We ran r²SCAN on RaCu2O4 [Cmmm] and found that its volume is 17 Å³/atom. We ran r2SCAN+U on Li2CoSiO4 [Pm] and found that its formation energy is -2.4 eV/atom.